DFT results

We ran HSE on a Cu_Si center in diamond cubic silicon (Fd-3m) (charge 0, spin 1/2, about Cs symmetry, nucleus: Cu with 4 Si at 2.28 to 2.37 Å, part of the defect, 2.37 Å from the atom with the most spin) (remark: transition-metal guests' couplings missed their lab check; not the lowest state that a search found; not HSE06's ground state; may be spin-contaminated; sensitive to the k-mesh; much of the isotropic part may be the PAW potential's error; rough, as it's sensitive to the k-mesh; the orbital term is left out, and may be large) and found that its ⁶³Cu isotropic hyperfine constant is -78.0 MHz.
We ran GGA-PBEsol on GaN (wurtzite), Sc content 41.7% of cation sites (film orientation (0001), -1% biaxial strain, single quasi-random Ga28Sc20N48 supercell, mono-domain) (remark: not checked against measurements) and found that its 33 component of the piezoelectric stress tensor e is 1.55 C/m2, its 31 component of the piezoelectric stress tensor e is -0.59 C/m2, its 15 component of the piezoelectric stress tensor e is -0.30 C/m2 and its e31,f piezoelectric coefficient of a substrate-clamped film is -1.49 C/m2.
When Si on Al's site next to a vacancy of Al in wurtzite AlN (P63mc) (charge -2, atom: Si with 4 N at 1.68 to 1.81 Å, part of the defect) is calculated with r²SCAN, the ground-state Bader charge of Si is 3.02 e.
We ran r2SCAN+rVV10 on one Zn atom on free-standing monolayer h-BN with a single B vacancy (where it lands) and found that its Q_B(Zn) is 1.18 e, its μ_Zn (Hirshfeld) is 0.11 Bohr magnetons, its total magnetic moment is 1 Bohr magnetons and its shortest zinc–nitrogen distance is 1.82 Å.
We ran r2SCAN + harmonic transition-state theory on near-interface regular Al–O bond, a-Al2O3 on a-InGaZn4O7 (0.9 Å into the amorphous Al2O3 from interface 1, total charge 0, reaction: Al-O + H2 → Al-H + H-O) (remark: one path at one site in one model; the reactants have a lower arrangement; only H's modes are counted, with one too many at the saddle; no tunnelling; not checked against measurements) and found that its k_f,H/k_f,D at 125 °C is 1.5 and its k_f,H/k_f,D at 400 °C is 1.4.
We ran r2SCAN+rVV10 on a surface O atom (bonded to 3 Ru, and to Zr of the adsorbate; 0.1 Å above the adsorbate-free surface's top heavy atom) beside intact adsorbed Zr(NMe2)4 on (2×2)-O_hcp/Ru(0001) at θ_O = 0.25 (0.99 nm⁻² coverage) and found that its d_min(O–Ru) is 2.07 Å, its longest O–Ru bond length is 2.08 Å and its O–Zr(ads) bond length is 2.22 Å.
We ran ωB97M-V//ωB97X-D3(BJ) on electron-impact ion-pair formation from gas-phase Ta(OH) giving Ta⁺ + OH⁻ (remark: not checked against measurements; an atom's spin-orbit lowering may be too small) and found that its thermochemical threshold E_th(0 K) is 10.68 eV.
When the etch step (*O)3SiF + H2O(g) → (*O)2SiF(OH) + *OH (H2O breaking the Si-O back bond) on a-SiO2 slab carrying 1.4 free OH per nm² of surface (Si site with initial bond lengths Si-F 1.58 Å and Si-O 1.62, 1.64, 1.66 Å, breaking the 1.66 Å bond, 1.45 nm² cell) is calculated with transition-state theory on RPBE//r2SCAN+rVV10 (remark: r2SCAN+rVV10 missed its lab check on barriers; a higher saddle may lie on the way; one patch of a glass that a learned potential made; one site of one small amorphous model; the surface is metastable, as it has a lower form), the log base 10 of the number of barrier crossings per second per open site from the gas at 250 °C and 1 Torr is -4.5 and the log base 10 of the number of barrier crossings per second per open site from the gas at 600 °C and 1 Torr is -1.9.